{"formula": "monoclinic Ga₂O₃", "case": "substitutional arsenic impurity at the oxygen site, O site, CN = 4 (Ga), d_avg = 2.01 Å, M = 1 μB (q = +4), 0 μB (q = +3)", "xc": "HISS", "remark": "it has rearranged away from the named sites; one charge is never the lowest (negative U); an unsure charge correction; this method missed its lab check", "(+3/+4) defect level above the top of the valence band [eV]": 2.33, "(+3/+4) defect level below the bottom of the conduction band [eV]": 3.06}
{"formula": "cubic Y₂O₃", "sg": "Ia-3, No. 206", "case": "substitutional strontium impurity at the yttrium site, site 8a, first coordination shell 6 × O, average site–O distance 2.28 Å", "xc": "r2SCAN with HSE06 band edges + a polaron self-interaction correction", "remark": "the host's gap may be too narrow; this method missed its lab check", "(−1/0) defect level above the top of the valence band [eV]": 1.03, "(−1/0) defect level below the bottom of the conduction band [eV]": 4.62}